First-principles data

B2H6 on an unpassivated Ge(100) wafer surface, p(2×2) with buckled dimers, undissociated, 0.78 molecules/nm² | r²SCAN+rVV10 (remark: this method missed its lab check; at best metastable, as a reacted form is lower in r2SCAN+rVV10) | adsorption energy (negative if bound) -0.38 eV
acetone adsorbed on 4H-SiC(0001), with one OH on each top Si atom, undissociated, 1.02 molecules/nm² | r²SCAN+rVV10 (remark: not checked against measurements; an idealized termination) | adsorption energy (negative if bound) -0.45 eV
hydrogen adatom on the clean TiC (100) surface, areal density of adsorbates: 0.82 nm⁻² | RPBE (remark: the same calculation in r2SCAN+rVV10 missed its lab check) | adsorption energy (negative if bound) -2.63 eV | adsorption energy (against half a free H2 molecule) -0.34 eV
SiH2(NHtBu)2 adsorbed on bare C54-TiSi2(001), undissociated, 0.64 molecules/nm² | rev-vdW-DF2 (remark: not checked against measurements; the thin slab distorts; the surface is metastable, as it has a lower form; at best metastable, as a reacted form is lower in r2SCAN+rVV10) | adsorption energy (negative if bound) -1.52 eV
benzene adsorbed on bare monoclinic WO3(001), coverage 0.92 per nm², intact | r²SCAN+rVV10 | adsorption energy (negative if bound) -0.60 eV
CF3 on clean NiSi(010) (Pnma setting, b the shortest axis), undissociated, 0.89 molecules/nm² | vdW-DF2 (remark: not checked against measurements; the thin slab distorts; the surface is metastable, as it has a lower form; at best metastable, as a reacted form is lower in r2SCAN+rVV10) | adsorption energy (negative if bound) -2.32 eV
Sn(NMe2)4 adsorbed on Si(110), with one H on each top Si atom, undissociated, 0.80 molecules/nm² | r²SCAN+rVV10 (remark: not checked against measurements) | adsorption energy (negative if bound) -0.56 eV
CH3CCH adsorbed on the Al-terminated RuAl(100) surface | RPBE//rev-vdW-DF2 (remark: the same calculation in rev-vdW-DF2 missed its lab check; the program warned about an electronic state) | adsorption energy (negative if bound) -1.16 eV | formation energy (against CH4(g) and H2(g)) 3.80 eV
TiCl4 adsorbed on bare zinc-blende ZnS(110), undissociated, 0.82 molecules/nm² | ωB97M-V//r²SCAN+rVV10 (remark: the same calculation in r2SCAN+rVV10 missed its lab check) | adsorption energy (negative if bound) -0.78 eV
atomic F adsorbed on amorphous SiO2 with 4.1 F per nm², areal density of adsorbates: 0.69 nm⁻² | ωB97M-V//r²SCAN+rVV10 (remark: not checked against measurements; one small patch, and a learned potential made the glass; the surface is metastable, as it has a lower form; a bond of the surface opens) | adsorption energy (negative if bound) -1.45 eV | adsorption energy (against half a free F2 molecule) -0.63 eV
HI adsorbed on hydroxylated α-Al2O3(0001), with 15.3 bridging OH per nm², coverage 0.73 per nm², intact | r²SCAN+rVV10 (remark: not checked against measurements; at best metastable, as a reacted form is lower in r2SCAN+rVV10) | adsorption energy (negative if bound) -0.43 eV
atomic chlorine adsorbed on ruthenium (0001) with chlorine preadsorbed at 7.9 atoms/nm², surface cell area 1.02 nm² | RPBE//rev-vdW-DF2 (remark: the same calculation in rev-vdW-DF2 missed its lab check on clean surfaces) | adsorption energy (negative if bound) -1.87 eV | change in adsorption energy from the clean surface (positive if weaker) 1.52 eV
HfI4 adsorbed on bare Cu(111), coverage 1.14 per nm², intact | vdW-DF2 (remark: the same calculation in r2SCAN+rVV10 missed its lab check) | adsorption energy (negative if bound) -0.68 eV
MoO2Br2 adsorbed on Mo(110) precovered with 23.2 B per nm², 1.12 nm² cell | r²SCAN+rVV10//rev-vdW-DF2 (remark: the same calculation in rev-vdW-DF2 missed its lab check on clean surfaces) | adsorption energy (negative if bound) -0.58 eV
InMe3 adsorbed on amorphous HfO2 with 6.7 OH per nm², undissociated, 0.84 molecules/nm² | HSE06-D3//r²SCAN+rVV10 (remark: not checked against measurements; one small patch, and a learned potential made the glass) | adsorption energy (negative if bound) -1.34 eV
GaCl3 adsorbed on bare bixbyite-structured In2O3(111), undissociated, 0.56 molecules/nm² | r²SCAN+rVV10 (remark: not checked against measurements; counts from the monomer, though the vapour can be largely dimers) | adsorption energy (negative if bound) -2.87 eV
H2O2 adsorbed on hydroxylated bixbyite Y2O3(111) with 3.1 × 10¹⁴ bridging OH per cm², undissociated, 0.52 molecules/nm² | r²SCAN+rVV10 (remark: not checked against measurements; at best metastable, as a reacted form is lower in r2SCAN+rVV10; a bond of the surface opens) | adsorption energy (negative if bound) -1.50 eV
cyclo[CH(CH2CH3)CH2CH2CH2CH2] adsorbate on the Si-terminated IrSi(011) facet (axes b < a < c) | optB88-vdW//rev-vdW-DF2 (remark: the same calculation in rev-vdW-DF2 missed its lab check) | adsorption energy (negative if bound) -0.80 eV | formation energy (against CH4(g) and H2(g)) 3.85 eV
HCOOH adsorbed on the W(110) surface | RPBE//rev-vdW-DF2 (remark: the same calculation in rev-vdW-DF2 missed its lab check) | adsorption energy (negative if bound) -0.78 eV | formation energy (against H2O(g), CH4(g) and H2(g)) 1.36 eV
SiH4 adsorbed on fluorinated rutile TiO2(110), with 5.2 terminal F and 5.2 bridging F per nm², coverage 0.87 per nm², intact | r²SCAN+rVV10 in VASP (remark: not checked against measurements; depends on the slab's thickness; the surface is metastable, as it has a lower form; at best metastable, as a reacted form is lower in r2SCAN+rVV10) | adsorption energy (negative if bound) -0.18 eV
Rh(111) with adsorbed Si2Cl6 and no other surface species or termination layer, undissociated, 1.01 molecules/nm² | vdW-DF2 (remark: the same calculation in r2SCAN+rVV10 missed its lab check; at best metastable, as a reacted form is lower in r2SCAN+rVV10) | adsorption energy (negative if bound) -0.56 eV
AlMe2Cl adsorbed on bare β-Si3N4(0001), undissociated, 0.67 molecules/nm² | ωB97M-V//r²SCAN+rVV10 (remark: not checked against measurements; counts from the monomer, though the vapour can be largely dimers; the surface is metastable, as it has a lower form; at best metastable, as a reacted form is lower in r2SCAN+rVV10) | adsorption energy (negative if bound) -4.22 eV
BuOH adsorbed on Co(0001), with a full layer of H in fcc hollows, undissociated, 1.19 molecules/nm² | r²SCAN+rVV10 (remark: not checked against measurements) | adsorption energy (negative if bound) -0.51 eV
MoO2Cl2 adsorbed on amorphous InGaZnO4 with 6.9 OH per nm², coverage 0.86 per nm², intact | r²SCAN+rVV10 (remark: not checked against measurements; partly dissociated, with a bond stretched by over 18%; one small patch, and a learned potential made the glass; the surface is metastable, as it has a lower form; at best metastable, as a reacted form is lower in r2SCAN+rVV10; a bond of the surface opens) | adsorption energy (negative if bound) -1.91 eV